Crystal, Space group, Method, Result
Sn6PtSr2, #38, DFT (r2SCAN), density of states at the Fermi energy including spin-orbit interaction 0.38 per eV per atom
GaMg2Sr8, #12, DFT (r2SCAN), Mg magnetic moment 0.18 Bohr magnetons; Ga magnetic moment 0.27 Bohr magnetons
Ga5NiY, #123, DFT (r2SCAN), D(EF) 0.37 per eV per atom
Zn2PtSc8, #12, DFT (r2SCAN), average volume per atom 21.2 Å^3/atom